Simulation summary

transition-state theory on rev-vdW-DF2//r²SCAN+rVV10 run on a-SiO₂ slab with 4.1 surface OH per nm², WCl5 adsorbed on a full inhibitor layer of bis(dimethylamino)dimethylsilane (bound by SiMe2(NMe2)2 + H* → SiC4H12N* + C2H7N; 2.1 per nm²), 1.45 nm² surface unit cell (remark: not checked against measurements; one patch of a glass that a learned potential made; the slab has a lower form; with estimated vibrations) finished: Arrhenius parameter E_a of molecular desorption at 400 °C = 0.84 eV, lg(k_des/s⁻¹), molecular desorption, T = 250 °C = 9.0, lg(k_des/s⁻¹), molecular desorption, T = 400 °C = 10.8, lg(k_des/s⁻¹), molecular desorption, T = 550 °C = 12.0